| compound | symmetry | system | theory | remark | result |
|---|---|---|---|---|---|
| an O vacancy holding one H in amorphous In-Ga-Zn oxide (In:Ga:Zn = 1:1:2) | - | charge +1, with H bonded to Zn at 1.67 Å, In at 2.04 Å, In at 2.40 Å, and 2.69 Å from the nearest O | r²SCAN | a learned potential made the glass; this method's wavenumbers just missed their lab check | wavenumber of the stiffest harmonic H mode 1439 cm-1; Bader charge of the hydrogen atom -0.47 e |
| titanium nitride(1 5 3) surface | Fm-3m | unreconstructed, vicinal to N-ended (111), lowest-energy edge termination in PBEsol at midway chemical potentials, whose least coordinated atom is N with 3 neighbours, with 1 fewer N atom per period than the crystal and its terraces would have | LDA on rescaled PBEsol geometries | not checked against measurements | surface formation energy (chemical potentials midway between the pure elements' limits) 2.96 J/m2 |
| cyclo-C(CH2CH3)CH2CH2CH2CH2_ads at the Ni/Si-terminated NiSi(111) surface | - | - | optB88-vdW//rev-vdW-DF2 | the same calculation in rev-vdW-DF2 missed its lab check | formation energy referenced to gas-phase CH4 and H2 3.94 eV |
| F-covered Ru(0001) at a coverage of 7.9 F atoms/nm², starting from the clean surface | - | reaction HF(g) → F(surface) + 1/2 H2(g), 0.76 nm² surface cell | RPBE//r2SCAN+rVV10 | r2SCAN+rVV10 missed its lab check | average reaction energy from zero to this coverage 0.03 eV |